First-principles data

PET-OMat-S (machine-learned potential) run on rhombohedral B5N2P2As (R3m, #160) finished: elastic stiffness coefficient c44 = 148.8 GPa, Poisson's ratio (Hill) = 0.203, calculated Vickers hardness (empirical relation) = 20.28 GPa, longitudinal wave velocity of the polycrystalline aggregate = 9.891 km s⁻¹, vt (polycrystal) = 6.037 km s⁻¹, elastic Debye temperature θD = 925.5 K